Simulation summary

crystal, symmetry, system, functional, calculated band gap [eV]
ZrGeO4, "Cmmm, no. 65", uniaxial strain ε = +1% along [100], HSE06@PBE, 3.19